{"formula": "cubic antiperovskite Ba3NAs", "case": "+1% strain along the [111] axis, no transverse cell relaxation", "xc": "r²SCAN", "mean distance to the nearest neighbour [Å]": 2.938, "shortest distance from As to its first shell of neighbours [Å]": 3.827, "longest distance from As to its first shell of neighbours [Å]": 3.853}
{"formula": "TaSe2 (tantalum diselenide)", "sg": "Pa-3, No. 205", "xc": "rev-vdW-DF2", "calculated band gap [eV]": 0.00, "experiment": "TaSe2 (2H, P63/mmc): band gap = 0 eV (a metal, no gap)"}